DFT results

BaCa2Bi2 in P-3m1 by PBE -> magnetization M 0.0 μB per atom
barium magnesium niobate in P-3m1 by r2SCAN -> magnetization M 0.0 μB per atom
InSiI5 in P21/m by r2SCAN -> magnetization M 0.0 μB per atom
Si3KrO6 in R-3m by r2SCAN -> magnetization M 0.0 μB per atom
ThPt5Sn in R-3m by r2SCAN -> magnetization M 0.0 μB per atom
CaLa2Pt2 in P4/mbm by PBE -> magnetization M 0.0 μB per atom
lutetium carbodiimide in R32 by r²SCAN+rVV10 -> magnetization M 0.0 μB per atom
AgNiCl3 in R-3c by r²SCAN+rVV10 -> magnetization M 0.0 μB per atom
Li2CdGe in F-43m by r2SCAN -> magnetization M 0.0 μB per atom
ordered Na0.5Li0.5NiO2 in C2/m by r²SCAN+U -> magnetization M 0.0 μB per atom
W2RhIr2B5 in Imm2 by r2SCAN -> magnetization M 0.0 μB per atom
KB5C in Pmc21 by PBE -> magnetization M 0.0 μB per atom
AgAuTe2 in I-42d by r²SCAN+rVV10 -> magnetization M 0.0 μB per atom
MnCuP in F-43m by r²SCAN+rVV10 -> magnetization M 0.0 μB per atom
NbMnP in Pnma by PBE -> magnetization M 0.0 μB per atom
Fe3F8 in Cmmm by r²SCAN+U (remark: the magnetic order is undecided) -> magnetization M 0.0 μB per atom
Pt5AgP in P4/mmm by r2SCAN -> magnetization M 0.0 μB per atom
Cs2SnI2Cl4 in I4/mmm by r²SCAN+rVV10 -> magnetization M 0.0 μB per atom
C14 WBe2 by PBE -> magnetization M 0.0 μB per atom
Rb2ThI6 in Fm-3m by HSEsol -> magnetization M 0.0 μB per atom
Cr3S2Cl2 in P-1 by r²SCAN+rVV10 -> magnetization M 0.0 μB per atom
Ca2VReO6 in P21/c by r2SCAN (remark: the magnetic order is undecided) -> magnetization M 0.0 μB per atom
ordered Rb0.5K2.5Na2Lu7O13 in Pm by r²SCANh -> magnetization M 0.0 μB per atom
LiMnPO4 in Pc by r²SCAN+U -> magnetization M 0.0 μB per atom